According to r2SCAN+rVV10, HgSnS in Cmcm (at 0.5 GPa) has a volume of 26.0 Å³ per atom.
At the r2SCAN+rVV10 level, CoMnO₂F₂ in Cmmm (on the lattice of CrMnO2F2) shows a largest spin moment on one atom of 3.522 μB.